Simulation summary

## reaction ScF₃(g) + e⁻ → ScF₂⁺(g) + F⁻(g) + e⁻
CCSD(T)//ωB97X-D3(BJ) results
remark: not checked against measurements
thermochemical reaction threshold ΔE(0 K): 10.61 eV

## inelastic electron–C₂H₆ collision yielding the cation CH₃⁺ and the anion CH₃⁻ in the gas phase, parent molecule: ethane
ωB97M-V//ωB97X-D3(BJ) results
remark: not checked against measurements
thermochemical reaction threshold ΔE(0 K): 13.52 eV

## the gas-phase dissociative electron attachment e⁻ + CoCp → Co + Cp⁻
r2SCAN-D4//ωB97X-D3(BJ) results
remark: not checked against measurements
thermochemical reaction threshold ΔE(0 K): 1.18 eV

## the gas-phase dissociative ionization e⁻ + HfF4(thf) → HfF4⁺ + THF + 2 e⁻, thf: tetrahydrofuran
ωB97M-V//ωB97X-D3(BJ) results
remark: not checked against measurements
thermochemical reaction threshold ΔE(0 K): 15.10 eV

## gas-phase ion-pair formation e⁻ + Hguan → (CH3)2CHNHC(N(CH3)2)NC(CH3)2⁺ + H⁻ + e⁻, parent molecule: N,N'-diisopropyl-N'',N''-dimethylguanidine
r2SCAN-D4//ωB97X-D3(BJ) results
remark: not checked against measurements
thermochemical reaction threshold ΔE(0 K): 7.18 eV

## gas-phase ion-pair formation e⁻ + Ta(OEt)4 → Ta(OEt)3⁺ + OEt⁻ + e⁻
B2GP-PLYP-D3(BJ)//ωB97X-D3(BJ) results
remark: not checked against measurements
thermochemical reaction threshold ΔE(0 K): 7.71 eV

## gas-phase ion-pair formation e⁻ + FeCpCl(CO)2 → FeCp(CO)2⁺ + Cl⁻ + e⁻
r2SCAN-D4//ωB97X-D3(BJ) results
remark: not checked against measurements
thermochemical reaction threshold ΔE(0 K): 6.81 eV

## the gas-phase dissociative electron attachment e⁻ + BMe2(OSiH3) → BMe(OSiH3) + CH3⁻
PBE0-D3(BJ)//ωB97X-D3(BJ) results
remark: not checked against measurements
thermochemical reaction threshold ΔE(0 K): 4.31 eV

## the gas-phase dissociative ionization e⁻ + PdO → Pd⁺ + O + 2 e⁻
B2GP-PLYP-D3(BJ)//ωB97X-D3(BJ) results
remark: not checked against measurements; includes a large, rough spin-orbit shift
thermochemical reaction threshold ΔE(0 K): 10.37 eV

## gas-phase DEA reaction IrCl₂(OH) + e⁻ → IrCl(OH)⁻ + Cl
ωB97M-V//ωB97X-D3(BJ) results
remark: not checked against measurements; a ground state's spin is unsure
thermochemical reaction threshold ΔE(0 K): 0.16 eV

## the gas-phase dissociative electron attachment e⁻ + BH2(CF3) → BH(CF3) + H⁻
CCSD(T)//ωB97X-D3(BJ) results
remark: not checked against measurements
thermochemical reaction threshold ΔE(0 K): 3.84 eV

## the gas-phase dissociative ionization e⁻ + AlMe2(NSi2H6) → AlMe(NSi2H6) + CH3⁺ + 2 e⁻
ωB97M-V//ωB97X-D3(BJ) results
remark: not checked against measurements
thermochemical reaction threshold ΔE(0 K): 13.41 eV

## the gas-phase dissociative electron attachment e⁻ + GeHBr → GeBr⁻ + H
ωB97M-V//ωB97X-D3(BJ) results
remark: not checked against measurements
thermochemical reaction threshold ΔE(0 K): 1.43 eV

## the gas-phase dissociative ionization e⁻ + GaHFCl → GaFCl⁺ + H + 2 e⁻
CCSD(T)//ωB97X-D3(BJ) results
remark: not checked against measurements
thermochemical reaction threshold ΔE(0 K): 12.01 eV

## reaction CrO₂Cl(NH₂)(g) + e⁻ → CrO₂(NH₂)⁺(g) + Cl⁻(g) + e⁻
r2SCAN-D4//ωB97X-D3(BJ) results
remark: not checked against measurements
thermochemical reaction threshold ΔE(0 K): 9.28 eV

## gas-phase dissociative ionization e⁻ + RhCp(CO)(PMe3) → Rh(CO)(PMe3)⁺ + Cp + 2 e⁻
ωB97M-V//ωB97X-D3(BJ) results
remark: not checked against measurements
thermochemical reaction threshold ΔE(0 K): 9.77 eV

## gas-phase dissociative ionization e⁻ + TeCl(NMe2) → Te(NMe2)⁺ + Cl + 2 e⁻
B2GP-PLYP-D3(BJ)//ωB97X-D3(BJ) results
remark: not checked against measurements
thermochemical reaction threshold ΔE(0 K): 10.08 eV

## the gas-phase dissociative electron attachment e⁻ + AlF2 → AlF + F⁻
CCSD(T)//ωB97X-D3(BJ) results
remark: not checked against measurements
thermochemical reaction threshold ΔE(0 K): 1.19 eV

## reaction InF₂I(g) + e⁻ → InF₂⁺(g) + I⁻(g) + e⁻
CCSD(T)//ωB97X-D3(BJ) results
remark: not checked against measurements
thermochemical reaction threshold ΔE(0 K): 8.66 eV

## gas-phase dissociative electron attachment e⁻ + AlMe2(hfac) → AlMe(hfac)⁻ + CH3, hfac: hexafluoroacetylacetonato
ωB97M-V//ωB97X-D3(BJ) results
remark: not checked against measurements; a ground state's spin is unsure
thermochemical reaction threshold ΔE(0 K): 1.18 eV

## the gas-phase dissociative electron attachment e⁻ + Ni(OAc) → Ni⁻ + OAc
r2SCAN-D4//ωB97X-D3(BJ) results
remark: not checked against measurements
thermochemical reaction threshold ΔE(0 K): 2.72 eV

## the gas-phase dissociative electron attachment e⁻ + SiCl2(NCO) → SiCl(NCO) + Cl⁻
B2GP-PLYP-D3(BJ)//ωB97X-D3(BJ) results
remark: not checked against measurements
thermochemical reaction threshold ΔE(0 K): -0.63 eV

## gas-phase dissociative ionization e⁻ + tBu-amd → CH3C(N)NC(CH3)3 + tBu⁺ + 2 e⁻, parent molecule: the neutral radical of the N,N'-di-tert-butylacetamidinato ligand
B2GP-PLYP-D3(BJ)//ωB97X-D3(BJ) results
remark: not checked against measurements
thermochemical reaction threshold ΔE(0 K): 9.49 eV

## ionizing collision of an electron with a free TiI₂ molecule producing TiI + I⁺ + 2e
PBE0-D3(BJ)//ωB97X-D3(BJ) results
remark: not checked against measurements; includes a large, rough spin-orbit shift
thermochemical reaction threshold ΔE(0 K): 13.94 eV